Calculated properties

## BaHgS2 (Pa-3), (201) surface
r2SCAN+rVV10 results
surface energy: 0.6 J/m²

## Ag1 Rh5 Sn2 (I41/amd)
r²SCAN results
bulk modulus: 197 GPa

## Cr2 Ga1 O6 V1 (C2/c)
HSE results
largest atomic moment: 2.43 μB
magnetisation: 0.00 T
lead of parallel spins over the best other order: -32 meV per magnetic atom

## Ag1 Cl3 Cs2 (Pnma)
r2SCAN+rVV10 results
density: 3.95 g/cm³
energy above competing phases: 6 meV/atom
cohesive energy: 3.21 eV/atom

## Fe11B3 (Fm-3m), (111) surface
r²SCAN results
work function: 4.1 eV

## In5Bi3O (I4/mcm), (103) surface
r2SCAN+rVV10 results
remark: perhaps lowered by a distortion
surface energy: 0.5 J/m²

## BaRu4P3 (P4/mmm)
r²SCAN results
volume: 18 Å³ per atom

## BiAsO4 (P21/m)
a calculation of effective masses (r2SCAN on HSE06's structure, without spin-orbit coupling) results
density-of-states mass of the electrons: 3.38 mₑ
density-of-states mass of the holes: 2.14 mₑ
mean hole mass: 1.08 mₑ
electrons' least distance to the next band, among the states near their edge: 0.00 eV
electron mass in the lightest direction: 0.66 mₑ
electron mass in the heaviest direction: 1.45 mₑ